Simulation summary

At the G0W0 with the Bethe-Salpeter equation (from r²SCAN) level, orthorhombic Nb1 O11 Ta3 Tl2 (C222_1, orthorhombic) shows a calculated optical gap E_opt from G_0W_0 plus the Bethe-Salpeter equation of 2.72 eV, a lowest zero-momentum exciton energy E_X (G0W0/BSE) of 2.76 eV and a calculated E_b of the optical-gap exciton of 0.35 eV.

According to G0W0 with the Bethe-Salpeter equation (from r²SCAN), rhombohedral Ag3 Br8 Li3 Pb1 (R3m, rhombohedral) has a calculated optical gap E_opt from G_0W_0 plus the Bethe-Salpeter equation of 3.41 eV, a lowest zero-momentum exciton energy E_X (G0W0/BSE) of 3.41 eV and a calculated E_b of the optical-gap exciton of 0.38 eV.

At the G0W0 with the Bethe-Salpeter equation (from r²SCAN) level, triclinic Ca2 Hf5 O12 (P-1, triclinic) (remark: estimated for the indirect exciton, with the direct one at 6.01 eV) shows a calculated optical gap E_opt from G_0W_0 plus the Bethe-Salpeter equation of 5.80 eV.